With r²SCAN, we obtain for an O atom (bonded to 3 In and 1 Zn; 3.46 Å from the defect) at interstitial H (charge -1; as a hydroxyl; nearest metals In at 2.6 Å, In at 2.8 Å, In at 2.8 Å, In at 2.8 Å and In at 2.8 Å) in amorphous oxide of In and Zn in the atomic ratio 5:1 (remark: not checked against measurements; a learned potential made the glass; it may ionize in a larger cell; metals trap two of the electrons, and in HSE06 such forms are almost never as stable as charge +1; includes a lasting rearrangement of the glass; without the cell's charged background, about 0.2 eV higher per unit of positive charge; with the core hole its sign may differ) a ΔE_B(O 1s, initial state) with respect to the pristine-film O average of -0.27 eV and an O 1s binding energy shift without final-state effects, relative to the same atom in the absence of the defect of -0.03 eV. Calculations on an O atom (bonded to 4 Zn; 3.65 Å from the defect) at an O vacancy (charge +2; the missing O was bonded to 2 Ga and 2 Zn; nearest metals Ga at 2.1 Å, Zn at 2.2 Å, Zn at 2.4 Å, Ga at 2.4 Å and Zn at 3.2 Å) in In-Ga-Zn oxide (amorphous, 2:1:3 metal atomic ratio) with r²SCAN (remark: not checked against measurements; a learned potential made the glass; without the cell's charged background, about 0.2 eV higher per unit of positive charge; with the core hole its sign may differ) yield a ΔE_B(O 1s, initial state) with respect to the pristine-film O average of -0.35 eV and an O 1s binding energy shift without final-state effects, relative to the same atom in the absence of the defect of -0.10 eV. With r²SCAN, we obtain for an O atom (of a hydroxyl; neighbours In at 2.24 Å (which has 6 O), In at 2.28 Å (6 O), In at 2.34 Å (6 O); H at 0.996 Å; 1.0 Å from the defect) at interstitial H (charge +1; as a hydroxyl; nearest metals Zn at 2.4 Å, In at 2.5 Å, In at 2.6 Å, In at 2.7 Å and In at 3.0 Å) in In-Ga-Zn oxide (amorphous, 5:1:6 metal atomic ratio) (remark: not checked against measurements; a learned potential made the glass; the structure isn't a minimum in HSE06; without the cell's charged background, about 0.2 eV higher per unit of positive charge; with the core hole its sign may differ) a ΔE_B(O 1s, initial state) with respect to the pristine-film O average of 0.61 eV and an O 1s binding energy shift without final-state effects, relative to the same atom in the absence of the defect of 1.05 eV. With r²SCAN, we obtain for an O atom (bonded to 2 In and 2 Zn; 3.69 Å from the defect) at interstitial H (charge -1; as H on metal; nearest metals Ga at 1.7 Å, Zn at 1.8 Å, Zn at 2.3 Å, Ga at 2.4 Å and Ga at 3.5 Å) in In-Ga-Zn oxide (amorphous, 1:1:2 metal atomic ratio) (remark: not checked against measurements; a learned potential made the glass; usually not the lowest form at this charge; without the cell's charged background, about 0.2 eV higher per unit of positive charge; with the core hole its sign may differ) a ΔE_B(O 1s, initial state) with respect to the pristine-film O average of -0.35 eV and an O 1s binding energy shift without final-state effects, relative to the same atom in the absence of the defect of -0.06 eV. With r²SCAN, we obtain for an O atom (bonded to 2 Ga and 1 Zn; 3.16 Å from the defect) at interstitial H (charge -1; as H on metal; nearest metals Zn at 1.6 Å, Ga at 1.8 Å, Ga at 2.4 Å, Ga at 2.8 Å and Ga at 2.9 Å) in In-Ga-Zn oxide (amorphous, 1:4:1 metal atomic ratio) (remark: not checked against measurements; a learned potential made the glass; usually not the lowest form at this charge; includes a lasting rearrangement of the glass; without the cell's charged background, about 0.2 eV higher per unit of positive charge; with the core hole its sign may differ) a ΔE_B(O 1s, initial state) with respect to the pristine-film O average of -0.27 eV and an O 1s binding energy shift without final-state effects, relative to the same atom in the absence of the defect of 0.61 eV. Calculations on an O atom (bonded to 3 Ga; 2.97 Å from the defect) at interstitial H (charge +1; as a hydroxyl; nearest metals Ga at 2.3 Å, Ga at 2.5 Å, Ga at 2.6 Å, Ga at 2.7 Å and Ga at 2.9 Å) in amorphous In-Ga oxide (In:Ga = 1:5) with r²SCAN (remark: not checked against measurements; a learned potential made the glass; without the cell's charged background, about 0.2 eV higher per unit of positive charge; with the core hole its sign may differ) yield a ΔE_B(O 1s, initial state) with respect to the pristine-film O average of 0.37 eV and an O 1s binding energy shift without final-state effects, relative to the same atom in the absence of the defect of 0.23 eV. Calculations on an O atom (bonded to 1 In and 2 Zn; 3.54 Å from the defect) at an O vacancy (charge 0; the missing O was bonded to 1 In and 3 Zn; nearest metals Zn at 1.5 Å, Zn at 1.7 Å, Zn at 1.8 Å, In at 2.8 Å and In at 2.9 Å) in amorphous oxide of In and Zn in the atomic ratio 1:2 with r²SCAN (remark: not checked against measurements; a learned potential made the glass; with the core hole its sign may differ) yield a ΔE_B(O 1s, initial state) with respect to the pristine-film O average of -0.44 eV and an O 1s binding energy shift without final-state effects, relative to the same atom in the absence of the defect of -0.08 eV. With r²SCAN, we obtain for an O atom (bonded to 3 In; 2.64 Å from the defect) at an O vacancy holding one H (charge -1; as H on metal; the missing O was bonded to 3 In; nearest metals In at 1.7 Å, In at 2.3 Å, In at 2.5 Å, In at 3.0 Å and In at 3.0 Å) in amorphous oxide of In and Zn in the atomic ratio 2:1 (remark: not checked against measurements; a learned potential made the glass; the structure isn't a minimum in HSE06; it may ionize in a larger cell; metals trap two of the electrons, and in HSE06 such forms are almost never as stable as charge +1; without the cell's charged background, about 0.2 eV higher per unit of positive charge; with the core hole its sign may differ) a ΔE_B(O 1s, initial state) with respect to the pristine-film O average of -0.08 eV and an O 1s binding energy shift without final-state effects, relative to the same atom in the absence of the defect of -0.30 eV.